First-principles data

Formula	Case	Theory	Remark	⁶⁹Ga quadrupolar coupling constant CQ [MHz]	Voronoi spin population of the atom [electrons]
α-GaN	nearest-neighbor Sn_Ga–H_i pair, charge +1, spin 1/2, about Cs symmetry, nucleus: Ga with 4 N at 1.93 to 1.96 Å, 3.23 Å from the atom with the most spin, mean of 2 alike	PBEsol on HSE06 geometries	this charge is never the stable one	-7.24	0.002